| Compound | Symmetry | System | Theory | Remark | Result |
|---|---|---|---|---|---|
| tetragonal HfSiO4 | I4_1/amd, tetragonal | P_Si–P_Si, charge -1, spin 1/2, about C1 symmetry, nucleus: O with 1 P at 1.72 Å and 2 Hf at 2.11 to 2.12 Å, 1.72 Å from the atom with the most spin, the higher in isotropic coupling's size of 2 such | DD-PBE0 on HSE06 geometries | this charge is never the stable one | isotropic ¹⁷O hyperfine coupling a -105 MHz; axial ¹⁷O hyperfine coupling b (A∥ = a + 2b) -17.4 MHz; quadrupole coupling eQVzz/h of ¹⁷O -3.87 MHz; net spin on the atom (in its Voronoi cell) 0.115 electrons |
| dissociation of adsorbed PH2 into adsorbed PH and H on Mo/Si-terminated tetragonal MoSi2(110) | - | - | RPBE//rev-vdW-DF2 | the saddle is mainly another motion than the bond's breaking | activation barrier from the adsorbed reactant 0.59 eV |